{"formula": "Ti3CuAl2", "sg": "P2/m, No. 10", "xc": "r2SCAN+D3(BJ)-ATM", "density of states within about 0.4 eV of the Fermi energy [states/eV per atom]": 0.899}
{"formula": "BaSr2CaTe4", "sg": "P2/m, No. 10", "xc": "r2SCAN+D3(BJ)-ATM", "calculated largest spacing between adjacent energy levels near the Fermi level [eV]": 1.996, "calculated gap between the highest occupied and lowest unoccupied levels [eV]": 1.996}
{"formula": "HfCoIn5", "sg": "P4/mmm, No. 123", "case": "Cd_In center (12-fold site), substitution level 1/20", "xc": "rMS-RPBEl", "remark": "doubtful: it includes the strain energy of another functional's geometry", "substitution energy [eV]": -0.23}
{"formula": "PdAu4Ag4", "sg": "I4/mmm, No. 139", "xc": "r²SCAN", "E_f [eV per atom]": -0.10}
{"formula": "Mg2TiAu3(110) surface", "sg": "P4/mmm, No. 123", "case": "film thickness 8.9 Å", "xc": "r²SCAN", "electron work function [eV]": 4.04}
{"formula": "RhBr3", "sg": "C2/m, No. 12", "case": "free-standing 2D crystal, 3L", "xc": "HISS", "remark": "doubtful", "directional harmonic mean hole mass ⟨1/mh*⟩⁻¹ [m0]": 2.283}
{"formula": "NiCu4Al2", "sg": "R3m, No. 160", "xc": "HSE", "remark": "doubtful: it includes the strain energy of another functional's geometry", "E_f [eV per atom]": -0.08}
{"formula": "CuFeCoGe2", "sg": "Pmma, No. 51", "case": "Li_Cu center, 25% Li substitution", "xc": "GGA-PBEsol", "density of states within about 0.4 eV of the Fermi energy [states/eV per atom]": 0.651}
{"formula": "ordered PtS0.5Se1.5", "sg": "P21/m, No. 11", "case": "free-standing 2D crystal, 2L", "xc": "rVV10", "IP [eV]": 5.31}
{"formula": "Mg4La2AuAg(110) surface", "sg": "Amm2, No. 38", "case": "film thickness 9.9 Å", "xc": "HSE", "density of states within about 0.2 eV of the Fermi energy [states/eV per atom]": 0.555}
{"formula": "Sr2PbGe2", "sg": "Cmmm, No. 65", "xc": "r2SCAN+rVV10", "cell volume per atom [Å^3/atom]": 28.5}
{"formula": "Zr4Zn2S(100) surface", "sg": "C2/m, No. 12", "case": "film thickness 8.9 Å", "xc": "PET-OMat-S (machine-learned potential)", "E_surf [J/m^2]": 1.61}